[ωB97M-V/SMD//B3LYP-D4 with no outer waters] [Al(C7H5O2)(H2O)5]²⁺(aq), octahedral, singlet, ligand bound by 1 carboxyl O; ligand, in any protonation state: benzoate: Wiberg bond order of the Al–O(carboxyl) bond = 0.45, min. Al–O(aqua) Wiberg bond order (WBO) = 0.35, largest Al–O(water) Wiberg bond index = 0.39
[ωB97M-V/SMD//B3LYP-D4 with no outer waters] aqueous [Al(C3H2O4)(OH)(H2O)3] complex, octahedral, singlet, ligand bound by 2 carboxyl O; ligand, in any protonation state: malonate: Wiberg bond order of the Al–O(carboxyl) bond = 0.43, Wiberg bond order of the Al–hydroxide bond = 0.57, min. Al–O(aqua) Wiberg bond order (WBO) = 0.31, largest Al–O(water) Wiberg bond index = 0.32